First-principles data

- cubic YZnAl4 (space group F-43m, #216), fixed YMgAl4 cell: PBEsol density of states within about 0.2 eV of the Fermi level 0.687 states/eV per atom
- tetragonal LaAu2Li2 (space group I4/mmm, #139), under biaxial strain of -1.6% in the (001) plane: PBEsol+D3(BJ) density of states within about 0.2 eV of the Fermi level 0.456 states/eV per atom, energy relative to the unstrained cell 3.124 meV/atom, mean in-plane stress, positive in tension -1.628 GPa
- Sc3Mn2PtGe3 (space group Amm2), spins ferromagnetic: r²SCAN+rVV10 density of states within about 0.2 eV of the Fermi level 0.475 states/eV per atom, spin polarisation near the Fermi level 3.76 %, largest spin moment on one atom 3.716 μB
- NbIr2Al5 (space group I4/mmm): r2SCAN density of states within about 0.2 eV of the Fermi level 0.105 states/eV per atom, shear modulus (Hill average) 109.8 GPa, Young's modulus (Hill average) 270.7 GPa, elastic constant C11 318.7 GPa, elastic constant C12 109.6 GPa, elastic constant C13 102.7 GPa
- tetragonal Au4Cu4Ge (space group I4/mmm, #139): r2SCAN density of states within about 0.2 eV of the Fermi level 0.287 states/eV per atom
- orthorhombic Zr2Co2Ni (space group Immm, #71), under biaxial strain of +0.8% in the (001) plane: PBEsol density of states within about 0.2 eV of the Fermi level 1.156 states/eV per atom, energy relative to the unstrained cell 1.249 meV/atom, mean in-plane stress, positive in tension 1.657 GPa
- orthorhombic Ta3W (space group Immm, #71), sheared by +1.8% between the [100] and [010] axes: HSE12s+SOC density of states within about 0.2 eV of the Fermi level 0.785 states/eV per atom, mean Fermi velocity 5.231 10⁵ m/s, energy relative to the unstrained cell 1.155 meV/atom, shear stress 1.245 GPa
- orthorhombic Al5Sc3 (space group Cmmm, #65): LDA density of states within about 0.2 eV of the Fermi level 0.585 states/eV per atom
- Nb2V3N5 (space group P-6m2): r2SCAN density of states within about 0.2 eV of the Fermi level 0.128 states/eV per atom
- orthorhombic NdIr2Cd (space group Pmma, #51), fixed NdCo2Cd cell: HSE12s density of states within about 0.2 eV of the Fermi level 0.449 states/eV per atom
- trigonal Co2Cu3In5 (space group P3m1, #156): r2SCAN (remark: doubtful) density of states within about 0.2 eV of the Fermi level 0.502 states/eV per atom
- LaFeIrGa2 (space group I-4m2), on the lattice of LaFeIrSi2: PBEsol density of states within about 0.2 eV of the Fermi level 0.947 states/eV per atom, spin polarisation near the Fermi level -52.27 %, largest spin moment on one atom 1.603 μB
- hexagonal Ti3Ni2Ga3 (space group P-62m, #189): rev-vdW-DF2 density of states within about 0.2 eV of the Fermi level 0.809 states/eV per atom
- cubic Ba2CoZnSe6 (space group Fm-3m, #225): SOGGA11 (remark: doubtful) density of states within about 0.2 eV of the Fermi level 1.146 states/eV per atom
- trigonal Ga2B2N3Sb (space group P3m1, #156): vdW-DF-cx density of states within about 0.2 eV of the Fermi level 0.181 states/eV per atom
- monoclinic SeTe (space group C2/m, #12): rev-vdW-DF2 density of states within about 0.2 eV of the Fermi level 0.359 states/eV per atom
- tetragonal CoNiCu (space group P4/nmm, #129): vdW-DF-cx density of states within about 0.2 eV of the Fermi level 0.919 states/eV per atom, spin polarisation near the Fermi level -62.03 %, largest spin moment on one atom 1.616 μB
- trigonal SnVMoS6 (space group P3m1, #156): rev-vdW-DF2 density of states within about 0.2 eV of the Fermi level 0.326 states/eV per atom, spin polarisation near the Fermi level 39.52 %, largest spin moment on one atom 1.075 μB
- tetragonal Mn2FePtPd2 (space group P4mm, #99): PBEsol (remark: not the ground state) density of states within about 0.2 eV of the Fermi level 0.615 states/eV per atom, spin polarisation near the Fermi level -45.41 %, largest spin moment on one atom 3.753 μB, magnetocrystalline anisotropy per volume (positive for an easy axis) 5.559 MJ/m³, orbital moment of the most magnetic element 0.015 μB
- Ti2Pt3 (space group Cmcm): BEEF-vdW density of states within about 0.2 eV of the Fermi level 0.658 states/eV per atom
- Ti2W7 (space group P-3m1), on the lattice of Hf2W7: SCAN density of states within about 0.2 eV of the Fermi level 0.765 states/eV per atom
- monoclinic HfRu3Si4 (space group Pm, #6): PBEsol density of states within about 0.2 eV of the Fermi level 0.288 states/eV per atom
- Ti3In (space group Cmcm): LDA (remark: doubtful: the average over energy may be far from the value at the Fermi level itself, and can even change the other way) density of states within about 0.2 eV of the Fermi level 1.001 states/eV per atom
- WAs (space group Pnma), on the lattice of WP: TPSS density of states within about 0.2 eV of the Fermi level 0.364 states/eV per atom